Computed values

| Compound | Case | Method | Remark | Infrared intensity (per cell, field normal to the surface) [km/mol] |
|---|---|---|---|---|
| (101)-oriented alpha-cristobalite SiO2 with 4.9 Q3 Si-OH surface sites per nm² | band of the antisymmetric Si-Cl stretch of Cl bonded to Si (2 modes per cell) at the reacting site after the step O-H* + Si(nPr)Cl3 → O-SiCl3* + C3H8, cell area 1.6 nm² | r²SCAN+rVV10 | not checked against measurements; the product may have lower forms | 1.7 |
| otherwise H-terminated Si(001)-2×1 | band of the symmetric Si-H stretch of SiH2 bonded to Ge and Si (one mode per cell) at the reacting site after the step Si2H6(g) → Si2H5* + H* (at the two atoms of one dimer (bare Si and bare Ge)), cell area 2.4 nm² | rev-vdW-DF2 | not checked against measurements; the product may have lower forms | 3.5 |